monoclinic V₂AgScO₇ (C2, No. 5), W replacing vanadium (W_V), 1 of 6 replaced
functional: DFT-PBEsol
net spin moment of the cell: 1 μB
largest spin moment on one atom: 0.244 μB

tetragonal AuPd₅Sr₈ (I4̄, No. 82), Ba replacing Sr (Ba_Sr) (next to 1 Au and 2 Pd), 1 of 16 replaced
functional: DFT-HSE06
substitution energy: 0.02 eV

monoclinic ordered In₀.₆Al₀.₄P₀.₆Sb₀.₄ (Cm, No. 8), neutral P vacancy (V_P) (next to 1 Al and 3 In), 30 atoms/cell
functional: DFT-PBEsol
remark: doubtful
net spin moment of the cell: 0.319 μB
largest spin moment on one atom: 0.026 μB

tetragonal Zn₃Zr₂Hf (P4/mmm, No. 123)
functional: DFT-r2SCAN
lattice constant a: 3.305 Å
lattice constant c: 9.941 Å
density: 8.517 g/cm³
mean distance to the nearest neighbour: 2.854 Å
shortest distance between two atoms: 2.835 Å

monoclinic In₂Ag₂AuPd₂ (100) surface (C2/m, No. 12), t_film = 9.1 Å
functional: optPBE-vdW
remark: doubtful: it includes the strain energy of another functional's geometry
surface energy: 0.90 J/m²

Sr2In3 (Fdd2), neutral In vacancy (10-fold site), 30-atom cell, In-rich
functional: r2SCAN+SOC
remark: doubtful: it includes the strain energy of another functional's geometry
formation energy: 1.01 eV

Zn₄AgNi, (100)-oriented slab, ~13 Å thick ({001} of the parent tetragonal lattice)
functional: DFT-r2SCAN
work function: 3.76 eV

orthorhombic Zn₄NiSc (Pmma, No. 51)
functional: AM05
density of states within about 0.4 eV of the Fermi level: 0.498 states/eV per atom

cubic AlCu₄Hf (F4̄3m, No. 216), neutral Hf-on-Cu antisite (Hf_Cu), 48 atoms/cell
functional: DFT (LDA)
density of states within about 0.4 eV of the Fermi level: 0.464 states/eV per atom

tetragonal In₂La₄O (I4/mmm, No. 139)
functional: HISS
density of states within about 0.4 eV of the Fermi level: 0.521 states/eV per atom

rhombohedral ordered Cd₀.₅Hg₀.₂₅Zn₀.₂₅Te (R3m, No. 160), Bi replacing Te (Bi_Te) (next to 1 Cd and 3 Hg), 1 of 16 replaced
functional: DFT (LDA)
remark: doubtful: the moment doesn't fit the electron count, so bands are partly filled on this k-mesh
net spin moment of the cell: 0.617 μB
largest spin moment on one atom: 0.110 μB

rhombohedral MoTa₃S₇Se (R3m, No. 160), neutral Se-on-Ta antisite (Se_Ta) (site 3 of 3), 36 atoms/cell
functional: TASK
density of states within about 0.4 eV of the Fermi level: 0.322 states/eV per atom

SrCuBiS3 (Cmcm), neutral Cu-on-Sr antisite, 36-atom cell
functional: DFT-r2SCAN
mean outward shift of the defect site's first shell of neighbours: -0.180 Å
largest shift of a host atom: 0.286 Å

RuIrCuAl (P4mm), (110) surface, 4.0 Å film
functional: DFT-HSE06
density of states within about 0.2 eV of the Fermi level: 0.519 states/eV per atom

SrCaF2 (R-3m)
functional: DFT-HSE06
remark: doubtful: it includes the strain energy of another functional's geometry
formation energy: -2.97 eV per atom

CN, (010) film, about 11 Å thick, with Si for the outermost C
functional: N12
theoretical band gap: 0.00 eV

LaIn3Bi2 (C2/c), (001) surface, 13.8 Å film
functional: optPBE-vdW
work function: 4.20 eV

monoclinic AgPdS₄ (P2/c, No. 13)
functional: TASK
density of states within about 0.4 eV of the Fermi level: 0.499 states/eV per atom

Heusler Ni₂MnSb (Fm3̄m, No. 225), neutral Mn-on-Ni antisite (Mn_Ni), 32 atoms/cell
functional: DFT-r2SCAN
density of states within about 0.4 eV of the Fermi level: 0.500 states/eV per atom
spin polarisation near the Fermi level: -15.29 %
net spin moment of the cell: 35.59 μB
largest spin moment on one atom: 3.852 μB

Ga2SeS, sheet
functional: vdW-DF-cx
ionization potential: 6.05 eV

hexagonal Au₂Nb (P6/mmm, No. 191), Sn replacing Au (Sn_Au), 1 of 18 replaced
functional: PET-OMat-S (machine-learned potential)
substitution energy: 0.39 eV

hexagonal ZnCuHf (101̄0) surface (P6̄2m, No. 189), t_film = 17.5 Å
functional: HSE12
theoretical band gap: 0.00 eV

monoclinic ZrSc₃O (Cm, No. 8), neutral O vacancy (V_O) (next to 5 Sc and 1 Zr), supercell size: 30 atoms, reference: pure elements
functional: MACE-MPA-0 (machine-learned potential)
formation energy: 5.93 eV

rhombohedral ordered Na₀.₂₅Li₀.₇₅AuBr₂ (R3̄m, No. 166)
functional: DFT-HSE06
theoretical band gap: 3.89 eV